Crystal; Case; Theory; Remark; Result
amorphous SiO2 with 4.1 F per nm²; "C atom (bonded to H, C and N; one of 2 alike) of intact adsorbed imidazole, coverage 0.69 per nm²"; r²SCAN ΔSCF on r²SCAN+rVV10 geometries; "not checked against measurements; one small patch, and a learned potential made the glass; the surface is metastable, as it has a lower form"; "core-level C 1s binding-energy shift (relative to C bonded to H, C and N in gaseous imidazole, 1.37 and 1.37 Å from its heavy neighbours) 1.34 eV; initial-state part of the C 1s shift (relative to C bonded to H, C and N in gaseous imidazole, 1.37 and 1.37 Å from its heavy neighbours) 2.29 eV; final-state (screening) part of the C 1s shift (relative to C bonded to H, C and N in gaseous imidazole, 1.37 and 1.37 Å from its heavy neighbours) -0.95 eV"
Si(100)-(2×1):H with H–Si–Si–H dimers; "C atom (in C3H7Cl2Si; bonded to 2 H and 2 C) of the adsorbed product of the step Si-H* + Si(nPr)Cl3 → Si-Si(nPr)Cl2* + HCl, 0.85 nm⁻² coverage"; HSE06 ΔSCF on r²SCAN+rVV10 geometries; "not checked against measurements; the product may have lower forms"; core-level C 1s binding-energy shift (relative to C bonded to 2 H and 2 C in gaseous Si(nPr)Cl3) -1.53 eV
clean (010) face of orthorhombic NiSi (Pnma, shortest axis b); "C atom (in CO; bonded to O, and to Ni of the surface) of reacted Cr(CO)6 (split into C5CrO5 (on Ni and Si) and CO (on Ni)), 0.89 nm⁻² coverage"; PBEsol ΔSCF on r²SCAN+rVV10 geometries; "not checked against measurements; the thin slab distorts; the surface is metastable, as it has a lower form; other products may be lower"; C 1s BE shift (adsorbate-free surface WF added, ref. C bound to O and Cr in Cr(CO)₆ gas) -2.65 eV
Ru(0001)-(1×1)-H with H in all fcc hollows; "C atom (in C2H7N, which has no bond to the surface; bonded to 3 H and N; one of 2 alike) of reacted Sn(NMe2)4 (split into C6H18N3Sn (on Ru) and C2H7N (with H from the slab, with no bond to the surface)), 0.99 nm⁻² coverage"; RPBE ΔSCF on r²SCAN+rVV10 geometries; "not checked against measurements; other products may be lower; a charge-transfer final state, so the main line may lie higher"; C 1s binding energy shift with respect to C bound to 3 H and one N in gas-phase TDMASn after adding the work function of the adsorbate-free surface -0.65 eV
AlN(101̄0) fully covered with Al-NH₂ and N-H groups (one NH₂ per top Al, one H per top N); "C atom (in C4H10AlO; bonded to H, O and 2 C) of the adsorbed product of the step N-H* + AlMe2(OiPr) → N-AlMe(OiPr)* + CH4, 1.08 nm⁻² coverage"; r²SCAN ΔSCF on r²SCAN+rVV10 geometries; "not checked against measurements; the product may have lower forms"; "C 1s core-level shift with respect to C bound to H, O and 2 C in gas-phase dimethylaluminum isopropoxide -1.02 eV; initial-state part of the C 1s shift (relative to C bonded to H, O and 2 C in gaseous AlMe2(OiPr)) 0.02 eV; final-state (screening) part of the C 1s shift (relative to C bonded to H, O and 2 C in gaseous AlMe2(OiPr)) -1.04 eV"
(2×1)-reconstructed Si₀.₅Ge₀.₅(100) with each dimer atom capped by a single H; "C atom (in C2H5; bonded to 2 H and C, and to Si of the surface) of reacted ZnEt2 (split into C2H5Zn (on Ge) and C2H5 (on Si)), 0.82 nm⁻² coverage"; r²SCAN ΔSCF on r²SCAN+rVV10 geometries; "not checked against measurements; one random arrangement of the alloy; other products may be lower"; "core-level C 1s binding-energy shift (relative to C bonded to 2 H, C and Zn in gaseous ZnEt2) -0.46 eV; initial-state part of the C 1s shift (relative to C bonded to 2 H, C and Zn in gaseous ZnEt2) 1.32 eV; final-state (screening) part of the C 1s shift (relative to C bonded to 2 H, C and Zn in gaseous ZnEt2) -1.78 eV"
clean (110) surface of molybdenum; "C atom (in C2H6Al; bonded to 3 H and Al) of reacted AlMe2Cl (split into C2H6Al (on Mo) and Cl (on Mo)), 0.89 nm⁻² coverage"; r²SCAN ΔSCF on r²SCAN+rVV10 geometries; "not checked against measurements; other products may be lower"; "C 1s core-level shift with respect to C bound to 3 H and Al in gaseous dimethylaluminum chloride, after addition of the adsorbate-free surface work function -2.02 eV; initial-state part of the C 1s shift (relative to C bonded to 3 H and Al in gaseous AlMe2Cl, after adding the adsorbate-free surface's work function) 0.08 eV; final-state (screening) part of the C 1s shift (relative to C bonded to 3 H and Al in gaseous AlMe2Cl, after adding the adsorbate-free surface's work function) -2.10 eV"
a-InGaZnO₄ functionalized with OH at 6.9 groups/nm²; C atom (bonded to 2 F, and to O and Ga of the surface) of intact adsorbed CF2, 0.86 nm⁻² coverage; r²SCAN ΔSCF on r²SCAN+rVV10 geometries; "not checked against measurements; one small patch, and a learned potential made the glass; the surface is metastable, as it has a lower form; a bond of the surface opens"; "XPS chemical shift of C 1s vs. C bonded to 2 F in CF₂(g) -3.97 eV; C 1s initial-state shift vs. C bound to 2 F in CF₂(g) -0.74 eV; final-state component ΔE_final of the C 1s shift from C bonded to 2 F in CF₂ gas -3.23 eV"
β-Si₃N₄(0001) slab terminated by 6.0 NH₂ and 6.0 NH per square nanometer of surface; "C atom (in C8H10O2Ru; bonded to 3 H and C; one of 2 alike) of the adsorbed product of the step Ru(dmbd)(CO)3 → Ru(dmbd)(CO)2* + CO (dmbd = 2,3-dimethylbutadiene), 0.67 nm⁻² coverage"; PBEsol ΔSCF on r²SCAN+rVV10 geometries; "not checked against measurements; the product may have lower forms"; core-level C 1s binding-energy shift (relative to C bonded to 3 H and C in gaseous Ru(dmbd)(CO)3) -1.67 eV
(1̄11)-oriented monoclinic HfO₂ after surface hydroxylation (2.3 × 10¹⁴ terminal and 2.3 × 10¹⁴ bridging OH groups/cm²); "C atom (bonded to O and Ru; one of 3 alike) of intact adsorbed tricarbonyl(1,3-cyclohexadiene)ruthenium, 0.76 nm⁻² coverage"; r²SCAN ΔSCF on r²SCAN+rVV10 geometries; "not checked against measurements; less sure, as electrons probably drifted into a level that the hole pulls down"; "core-level C 1s binding-energy shift (relative to C bonded to O and Ru in gaseous Ru(chd)(CO)3) -0.20 eV; final-state (screening) part of the C 1s shift (relative to C bonded to O and Ru in gaseous Ru(chd)(CO)3) -1.20 eV"
clean (110) surface of tungsten; "C atom (in CH3; bonded to 3 H, and to 3 W of the surface; one of 2 alike) of reacted GaMe3 (split into CH3Ga (on W) and 2 × CH3 (on W)), 0.88 nm⁻² coverage"; PBEsol ΔSCF on r²SCAN+rVV10 geometries; "not checked against measurements; other products may be lower"; C 1s CLS (ref.: C bonded to 3 H and Ga in GaMe3 gas, WF of adsorbate-free surface added) -0.27 eV
pristine InP (110) facet; C atom (bonded to 3 H and O) of intact adsorbed MeOH, 0.68 nm⁻² coverage; r²SCAN ΔSCF on r²SCAN+rVV10 geometries; not checked against measurements; "C 1s binding energy shift relative to C bonded to 3 H and O in gas-phase methanol -0.82 eV; initial-state part of the C 1s shift (relative to C bonded to 3 H and O in gaseous MeOH) 1.06 eV; final-state (screening) part of the C 1s shift (relative to C bonded to 3 H and O in gaseous MeOH) -1.88 eV"